Simulation summary

## Ba12Rh5Ag (C2/m)
r²SCAN+rVV10 results
plasma frequency ω$_p$: 2.28 eV
Fermi velocity v$_F$ (rms): 3.41 ×10⁵ m/s
ρ$_{0λ}$ product: 34.1 ×10⁻¹⁶ Ω m²
smallest intraband plasma frequency: 2.10 eV
maximum plasma frequency: 2.56 eV
electrical resistivity times electron mean free path (ρ·λ) for transport along the best axis: 27.3 ×10⁻¹⁶ Ω m²

## SrPd2Ga3 (Cmcm)
r²SCAN results
plasma frequency ω$_p$: 4.11 eV
Fermi velocity v$_F$ (rms): 5.42 ×10⁵ m/s
ρ$_{0λ}$ product: 17.2 ×10⁻¹⁶ Ω m²
smallest intraband plasma frequency: 3.55 eV
maximum plasma frequency: 4.44 eV
electrical resistivity times electron mean free path (ρ·λ) for transport along the best axis: 14.3 ×10⁻¹⁶ Ω m²